Computed values

Calculations on the (001) surface of B33 ZrNi (t_film = 10.2 Å) with PBE yield a density of electronic states g(E) within roughly 0.2 eV on either side of the Fermi level of 0.901 states/eV per atom.

Calculations on MgZn2O3 (Cm) with r2SCAN yield a Zn–neighbour distance averaged over the 4 closest atoms of 1.980 Å.

Calculations on NaV3O8 (sodium trivanadate) (P2_1/m) with r2SCAN yield a theoretical width of the largest electronic gap close to EF of 1.900 eV and a theoretical gap between the highest occupied and lowest unoccupied levels of 1.900 eV.

Calculations on the (001) surface of Ba2HfO4 (I4/mmm) (t_film = 6.8 Å) with PBE yield a theoretical band gap of 2.47 eV.

With PET-MAD-S 1.6 (machine-learned potential), we obtain for TiHf2NbC4 (C2/m) an atomic volume of 11.5 A^3/atom.

With revPBE, we obtain for the (110) surface of CsCl-type LiPb (t_film = 7.4 Å) a density of electronic states g(E) within roughly 0.2 eV on either side of the Fermi level of 0.405 states/eV per atom.

With r2SCAN, we obtain for a neutral lithium interstitial in ordered Ga0.5Al0.5P (R3m) (32-atom supercell, referenced to the pure elements) an energy of formation of 0.58 eV.

With PBEsol, we obtain for a neutral hydrogen interstitial in MgNiO2 (R-3m) (simulation box of 28 atoms) a total magnetic moment per cell of 13 μ_B and a largest local spin magnetic moment μ_spin of 1.522 μ_B.

Calculations on a neutral Zr-on-V antisite in C15 ZrV2 (Fd-3m) (24-atom cell, V-rich) with SevenNet-l3i5 (machine-learned potential) yield an energy of formation of 0.56 eV.

Calculations on the (110) surface of CrTaO4 (chromium(III) tantalate) (I4_1md) (t_film = 7.0 Å) with PBEsol yield a conduction band minimum below the vacuum level of 5.32 eV.

Calculations on a 2D sheet of 2H-niobium(IV) sulfide (2-layer-thick film) with r²SCAN+D3(BJ) yield a cleaving energy of 0.45 J/m².

With PET-OMAD-S+D3(BJ) (machine-learned potential), we obtain for Zn6Te2SSe3 (C2) an atomic volume of 22.8 A^3/atom.

With PBEsol, we obtain for the (110) surface of γ''-iron mononitride (t_film = 10.3 Å) (remark: doubtful) an average nearest-neighbor distance of 1.775 Å, a height difference between the highest and lowest nuclei in the film of 8.989 Å and a shortest interatomic contact of 1.733 Å.

Calculations on a neutral N vacancy (site 1 of 4) in GeSi2N4 (R3m) (28-atom cell) with PBE yield a theoretical width of the largest electronic gap close to EF of 1.040 eV and a theoretical gap between the highest occupied and lowest unoccupied levels of 0.000 eV.

Calculations on alpha-quartz germanium oxide (P3_221) with PBE yield a formation energy per atom of -1.48 eV atom⁻¹. In experiments on it, the formation enthalpy is -132.6 kcal/mol (hexagonal).

With PET-MAD-S 1.6+D3(BJ) (machine-learned potential), we obtain for the (010) surface of β-NaFeO2-type zinc germanium dinitride (t_film = 13.0 Å) a surface formation energy of 2.09 J/m².

Calculations on zirconium incorporated on the yttrium sublattice in rock-salt yttrium(III) phosphide (12.5% Zr-doped) with r2SCAN yield a lattice parameter a of 5.621 Å, an avg. dopant–NN distance (6 neighbors) of 2.739 Å and a relative change in volume per atom of -3.168 %.

Calculations on the (100) surface of Rb2SnO2 (P2_12_12_1) (t_film = 11.8 Å) with HSE06+D3(BJ) yield a theoretical Eg (direct) of 2.652 eV.

With PET-OMAD-S (machine-learned potential), we obtain for ordered Zn0.75Cd0.25P2 (C222) a formation energy per atom of -0.15 eV atom⁻¹.

With revPBE+D3(BJ), we obtain for Li4SrSe2I2 (P4/mmm) a theoretical width of the largest electronic gap close to EF of 2.214 eV and a theoretical gap between the highest occupied and lowest unoccupied levels of 2.214 eV.

Calculations on a 2D sheet of ordered HfS1.5Se0.5 (Cm) (number of layers: 1) with PBEsol+D3(BJ) yield a formation energy per atom of -1.46 eV atom⁻¹.

With r2SCAN, we obtain for a neutral magnesium vacancy (next to 2 O) in Mg3ZnS3O (Amm2) (simulation box of 32 atoms) a theoretical width of the largest electronic gap close to EF of 3.035 eV and a theoretical gap between the highest occupied and lowest unoccupied levels of 0.000 eV.

Calculations on Al substituting for Ge in Ge3N4 (I-43d) (1 in 12) with PBEsol yield a substitution energy of -1.26 eV.

With PBE, we obtain for YSc2N3 (C2/m) a lattice parameter a of 17.06 Å, a b-axis lattice constant of 3.286 Å, a cell length c of 5.706 Å, a density of 4.865 g/cm³, an average nearest-neighbor distance of 2.273 Å and a lattice parameter β (conventional cell) of 109.5 °.

With LAK, we obtain for PbCdSeTe (R3m) a CBM effective mass of 0.19 mₑ.

Calculations on Ge substituting for Si in SiO2 (P6322) (1 in 12) with PBEsol yield a substitution energy of 3.76 eV.

Calculations on the (001) surface of Zintl phase sodium thallide (t_film = 9.6 Å) with PBE yield an electron work function of 2.89 eV.

With PBEsol, we obtain for NiSi (nickel monosilicide) (Pmmn) a density of electronic states g(E) within roughly 0.4 eV on either side of the Fermi level of 0.273 states/eV per atom.

Calculations on a neutral zirconium-on-titanium antisite in ordered Zr0.5Ti0.5Se2 (P2/m) (simulation box of 24 atoms) with PBE+D3(BJ) yield a density of electronic states g(E) within roughly 0.4 eV on either side of the Fermi level of 0.238 states/eV per atom.

Calculations on the (11-20) surface of MoPH (P-6m2) (t_film = 9.1 Å) with PBE yield an electron work function of 4.84 eV.

With TPSS, we obtain for bromine incorporated on the sulfur sublattice in NiPS (P2_13) (substitution level 1/8) a density of electronic states g(E) within roughly 0.4 eV on either side of the Fermi level of 0.500 states/eV per atom.

Calculations on CoAgAl (P3m1) with PBE yield a lattice parameter a of 2.805 Å, a cell length c of 6.392 Å, a density of 7.387 g/cm³, an average nearest-neighbor distance of 2.548 Å and a shortest interatomic contact of 2.436 Å.